Computed values

Q: What does HSE06 hybrid DFT give for potassium tellurate(VI) (K₂TeO₄) (I4/mmm, No. 139)?
A: The ΔH_f is -1.37 eV/atom.

Q: What does N12 give for CGaZr₂ (R3m, No. 160)?
A: The ΔH_f is -0.78 eV/atom.

Task: estimate the MACE-MPA-0 (machine-learned potential) result for SrLa (P4/nmm).
Answer: ΔH_f 0.06 eV/atom

Task: estimate the DFT-LDA result for CuW (P1̄, No. 2) (remark: doubtful: it includes the strain energy of another functional's geometry).
Answer: ΔH_f 0.39 eV/atom

Q: What does HSE06 hybrid DFT give for S₃Se₃Y₄ (Pmc2₁, No. 26)?
A: The ΔH_f is -2.22 eV/atom.

Q: What does DFT (PBEsol) give for Mg2Sc2MoWO8 (C2/m) (remark: not the ground state; doubtful: the cells may be in different spin or electronic states, so their differences needn't come from the stated change)?
A: The ΔH_f is -2.57 eV/atom.

Task: estimate the HSE06 hybrid DFT result for CoMnTa₄ (I422, No. 97).
Answer: ΔH_f 0.28 eV/atom

Q: What does r2SCAN meta-GGA give for Ag₃NO₃Se (R3c, No. 161)?
A: The ΔH_f is -0.10 eV/atom.

Task: estimate the MS2 result for AlGaPt₂ (I4/mmm, No. 139) (remark: doubtful: it includes the strain energy of another functional's geometry).
Answer: ΔH_f -0.73 eV/atom

Q: What does BEEF-vdW give for AlInSb₂ (P4/mmm, No. 123)?
A: The ΔH_f is 0.16 eV/atom.

Task: estimate the r2SCAN+D3(BJ) result for In₂Sb₂SeTe₅ (Pm, No. 6).
Answer: ΔH_f -0.30 eV/atom

Q: What does BEEF-vdW give for BaY3 (P4/mmm)?
A: The ΔH_f is 0.16 eV/atom.

Task: estimate the optB86b-vdW result for SrCoCu2O4 (P4/mmm) (remark: doubtful: it includes the strain energy of another functional's geometry).
Answer: ΔH_f -1.35 eV/atom

Q: What does DFT (PBEsol) give for Cl₄CuY (I4̄, No. 82) (remark: doubtful: it relaxed to a cell whose proportions differ from the given one's by over 8%)?
A: The ΔH_f is -1.58 eV/atom.

Task: estimate the AM05 result for AgInSn₂ (P4/mmm, No. 123).
Answer: ΔH_f 0.00 eV/atom

Q: What does PET-OMAD-S (machine-learned potential) give for Al₄Ga₃Sr₂Zn (P4̄m2, No. 115)?
A: The ΔH_f is -0.34 eV/atom.

Q: What does r2SCAN meta-GGA give for AsBGa₃N₃ (P3m1, No. 156)?
A: The ΔH_f is -0.48 eV/atom.

Q: What does optB86b-vdW give for In5As4Sb (R3m) (remark: doubtful: it includes the strain energy of another functional's geometry)?
A: The ΔH_f is -0.14 eV/atom.

Task: estimate the PET-OMat-S (machine-learned potential) result for C₃MoNbTa (P4mm, No. 99).
Answer: ΔH_f -0.34 eV/atom

Q: What does DFT (PBEsol) give for Pt4AuCuSn2 (Amm2)?
A: The ΔH_f is -0.26 eV/atom.

Q: What does N12 give for Ga4NP2As (Cm)?
A: The ΔH_f is -0.28 eV/atom.

Task: estimate the HSE06 hybrid DFT result for Ru3Al5 (Pmm2) (remark: doubtful: it includes the strain energy of another functional's geometry).
Answer: ΔH_f -0.50 eV/atom

Q: What does DFT (PBEsol) give for AlGaS₃ (R3c, No. 161)?
A: The ΔH_f is -0.83 eV/atom.

Q: What does HSE06 hybrid DFT give for Ag2LaPtGa (I4mm) (remark: doubtful: it includes the strain energy of another functional's geometry)?
A: The ΔH_f is -0.59 eV/atom.

Task: estimate the HSE06 hybrid DFT result for AlAu₆Zr (P4/mmm, No. 123) (remark: doubtful: it includes the strain energy of another functional's geometry).
Answer: ΔH_f -0.23 eV/atom

Q: What does r2SCAN+D3(BJ) give for Cu₄NbO₁₂Ta₃ (C2, No. 5)?
A: The ΔH_f is -2.22 eV/atom.

Task: estimate the DFT (PBEsol) result for Sn₅Zn (Cmmm, No. 65).
Answer: ΔH_f 0.05 eV/atom

Task: estimate the MS0 result for CNTi₂ (Pmmn, No. 59) (remark: doubtful: it includes the strain energy of another functional's geometry).
Answer: ΔH_f -1.40 eV/atom

Q: What does r2SCAN+D3(BJ)-ATM give for Bi₄CdGa₄Te (R3m, No. 160)?
A: The ΔH_f is -0.09 eV/atom.

Q: What does HSE06 hybrid DFT give for In₂LiPS₂ (I4̄m2, No. 119) (remark: doubtful: it includes the strain energy of another functional's geometry)?
A: The ΔH_f is -0.80 eV/atom.

Task: estimate the r2SCAN+D3(BJ) result for PbSSe₂TeZn₃ (Cm, No. 8) (remark: doubtful: it includes the strain energy of another functional's geometry).
Answer: ΔH_f -0.63 eV/atom

Task: estimate the HSE06 hybrid DFT result for Al₃La₃Si₂Zn (P6̄2m, No. 189) (remark: doubtful: it includes the strain energy of another functional's geometry).
Answer: ΔH_f -0.61 eV/atom